Computed values

## Al-terminated fluorite PtAl2(111) with a flat, clean surface, as-cut spacing of 0.85 Å from the top layer to the (Pt) layer below, primitive surface cell
r2SCAN + Boltzmann transport results
remark: this method missed its lab check on pure metals
diffuseness 1 - p of electron scattering (share of drift momentum lost, 0 if specular): 0.710
added resistivity times thickness per surface of a thick film: 11.10 μΩ cm nm
diffuseness 1 - p of electron scattering (share of drift momentum lost, 0 if specular) (before relaxation): 0.714
added resistivity times thickness per surface of a thick film (if it were fully diffuse): 15.65 μΩ cm nm

## titanium–barium neutral-atom pair in isolation, lowest state found, impact parameter b = 0, vs. E_cm
scalar-relativistic CCSD(T) results
remark: not checked against measurements; less sure, as one determinant describes the pair poorly
distance of closest approach (at 1 eV): 2.344 Å
distance of closest approach (at 3 eV): 2.027 Å
distance of closest approach (at 10 eV): 1.739 Å
distance of closest approach (at 30 eV): 1.456 Å

## the gas-phase dissociation Rh(cod)⁻ → Rh⁻ + cod, cod: 1,5-cyclooctadiene
ωB97M-V//ωB97X-D3(BJ) results
remark: not checked against measurements; a ground state's spin is unsure; an atom's spin-orbit lowering may be too small
dissociation energy at 0 K: 1.76 eV

## a-In–Ga–Zn–O with cation ratio In:Ga:Zn = 1:2:1, O atom (bonded to 1 In and 2 Ga at 1.87 to 2.09 Å), sample 3, generated by quenching, no defect introduced
r2SCAN results
remark: such values missed their lab check; a learned potential made the glass
quadrupole coupling C_Q of ¹⁷O: 4.97 MHz
field-gradient asymmetry η: 0.38

## rutile germania [P4_2/mnm], S replacing O
r2SCAN with HSE06 band edges results
remark: the host's gap may be too narrow
transition level above valence band (+2/+1): 0.64 eV
transition level below conduction band (+2/+1): 3.12 eV
transition level above valence band (+1/0): 1.48 eV
transition level below conduction band (+1/0): 2.28 eV

## molybdenum (Mo) [Im-3m]
optB88-vdW results
change in relaxed volume from rev-vdW-DF2's: 1.2 %

## an adlayer of atomic Si on Si-terminated PtSi(011) (axes b < a < c), 1.58 nm² cell
r2SCAN+rVV10//rev-vdW-DF2 results
remark: not checked against measurements; at best metastable in rev-vdW-DF2; lies above a mixture of thinner and denser layers in rev-vdW-DF2
mean formation energy per adsorbate (15.2 per nm², against SiH4(g) and H2(g)): -0.02 eV

## Si(100)-(2×1), with one F on each dimer atom, etch step (*Si)2(*SiF)SiF + F(g) → (*Si)(*SiF)SiF2 + *Si• (F• breaking the Si-Si back bond), 1.18 nm² cell
r2SCAN+rVV10 results
length of the new Si-F bond in the product: 1.59 Å

## a-In–Ga–Zn–O with cation ratio In:Ga:Zn = 4:2:3, O atom (bonded to 4 In; 3.04 Å from the defect) at an O vacancy holding one H (charge -1; as H on metal; the missing O was bonded to 1 In, 1 Ga and 1 Zn; nearest metals Ga at 1.4 Å, In at 1.8 Å, Zn at 2.2 Å, In at 3.2 Å and Zn at 3.3 Å)
HSE06 on r2SCAN geometries results
remark: such values missed their lab check; a learned potential made the glass; it may ionize in a larger cell; metals trap two of the electrons, and in HSE06 such forms are almost never as stable as charge +1
quadrupole coupling C_Q of ¹⁷O: -2.84 MHz

## the first intermediate in the aqueous cleavage of the Si-C bond of Si(OH)F2-CH3 (a cluster model of a low-k organosilicate) by HF2⁻, 3 further explicit waters, etchant at 1 mol/L, associative path; at this point: adduct
ωB97M-V/SMD//B3LYP-D4 results
Si-C Wiberg bond order (bond to the leaving group): 0.78
intrinsic atomic orbital charge on the central Si: 1.90 e
intrinsic atomic orbital charge on the leaving C: -0.93 e

## adlayer of atomic Si on Si-terminated MnP-type RhSi(011) (axes b < a < c), in-plane cell area 1.58 nm²
rev-vdW-DF2 results
work function (16.4 per nm²): 4.83 eV
mean Bader charge per adsorbate (16.4 per nm²): 0.10 e
work function (17.7 per nm²): 4.78 eV
mean Bader charge per adsorbate (17.7 per nm²): 0.09 e

## Al substituting for Ni at the Σ3 (112)[1-10] symmetric tilt grain boundary in CsCl-type NiAl, 1.24 solute atoms per nm²
r2SCAN results
remark: not checked against measurements
segregation energy from the same sort of site in bulk NiAl (negative if bound) (most stable site): -0.50 eV